compound	symmetry	case	functional	remark	result
K3OBr	Pnma	no spin	r²SCAN+rVV10	-	volume 27.0 Å³/atom
V2W8Mo2O35	P1	-	r²SCAN+rVV10	-	bulk modulus 46 GPa
Co18Pt6Cu3Si	P-3m1	-	r²SCAN	-	bulk modulus 218 GPa
ZnTi5Nb6O26 (001)	P2/m	on: cation	r²SCAN	-	adsorption energy of NH3 on a metal or metalloid ion -0.97 eV
Ni10Cu8O	P-3m1	-	r²SCAN	the magnetic order is undecided	magnetic moment 0.36 μB/atom
RaPdSi	P213	-	r²SCAN	-	volume 26.3 Å³/atom
ordered Hg0.2Zn0.8Te0.6Se0.4	P1	-	r²SCAN+rVV10	-	volume 26.9 Å³/atom
Mn3Co4Al	I4/mmm	neutral Co vacancy, Co-rich	r²SCAN	-	formation energy 2.16 eV
TaMoC	C2/m	-	r²SCAN	-	bulk modulus 272 GPa
SnGe8As	R-3m	-	r²SCAN+rVV10	-	bulk modulus 60 GPa
KBeAs	P4/nmm	-	HSE06+D3	-	computed band gap 1.65 eV
Rb2CaSiO4	Pca21	-	HSE	-	computed least direct gap 5.21 eV